Calculated properties

DFT (r2SCAN) gives Pb3P4 (P-43m) (remark: without LO-TO splitting) a highest zone-center phonon frequency of 274 cm⁻¹.